* monoclinic S2Se6Sn3Ti (Cm), free-standing 2D crystal, 1 layer thick: DFT (LDA) (remark: doubtful: it includes the strain energy of another functional's geometry) ΔHf -0.5 eV/atom
* orthorhombic PtSnTe (platinum tin telluride) (Pca21): DFT-PBEsol ΔHf -0.5 eV/atom
* orthorhombic CaMgTi4O8 (calcium magnesium titanium oxide) (Amm2): BEEF-vdW ΔHf -2.9 eV/atom
* Ba5SrTiO8 (Immm): DFT-r2SCAN ΔHf -2.9 eV/atom
* tetragonal Ba-Ca-Mg-Au compound BaCaMg4Au6 (I4/mmm): DFT-r2SCAN ΔHf -0.6 eV/atom
* PbMn2I6 (C2/m), sheet, 1 layer: rVV10 ΔHf -0.7 eV/atom
* monoclinic S8Se2TaW4 (Cm): optB88-vdW (remark: doubtful: it includes the strain energy of another functional's geometry) ΔHf -1.0 eV/atom
* orthorhombic BaTiO3 (barium titanium oxide) (C2221): DFT-HSE06 ΔHf -3.3 eV/atom [measured: BaTiO3 (tetragonal, P4mm): formation enthalpy -1641 kJ/mol, or -3.402 eV/atom]
* rhombohedral Ir-Rh-Pt compound IrRh2Pt (R-3m): DFT-HSE06 (remark: doubtful: it includes the strain energy of another functional's geometry) ΔHf 0.0 eV/atom
* orthorhombic Hf-Ta-Ag compound Hf2TaAg (Ama2): DFT-PBEsol ΔHf 0.1 eV/atom
* monoclinic Cr2Ga2S3Se3 (Cm): rev-vdW-DF2 ΔHf -0.6 eV/atom
* NaAgC2 (P4/mmm): MS2 (remark: doubtful: it includes the strain energy of another functional's geometry) ΔHf 0.5 eV/atom
* spinel Al2Se4Zn: MACE-MPA-0+D3(BJ) (machine-learned potential) ΔHf -0.8 eV/atom
* tetragonal Li2O (lithium oxide) (P42/mnm): DFT (LDA) (remark: doubtful: it includes the strain energy of another functional's geometry) ΔHf -2.0 eV/atom [measured: Li2O (cubic, Fm-3m): formation enthalpy -597.9 kJ/mol (298.15 K)]
* monoclinic CdMgSSe (Pm): SevenNet-l3i5 (machine-learned potential) ΔHf -1.0 eV/atom
* tetragonal Mn-Ga compound MnGa3 (P42/mnm): DFT-r2SCAN (remark: doubtful: it includes the strain energy of another functional's geometry) ΔHf -0.1 eV/atom